First-principles data

Within r²SCAN+rVV10, a neutral Al vacancy (V_Al) (11-fold site) in Ir2CoAl4 (space group R-3m) (supercell size: 28 atoms) is found to have a mean density of states in a window of roughly ±0.4 eV centred on EF of 0.531 states/eV per atom.

Within PBEsol, a (11-20)-oriented slab of Ba2Pt (approximately 9 Å thick, with Pd on the outermost Pt sites) is found to have an average distance from each atom to its closest neighbor of 2.989 Å, a thickness between the outermost atoms of 6.665 Å and a shortest interatomic distance between a substituted site and the remainder of the film of 2.971 Å.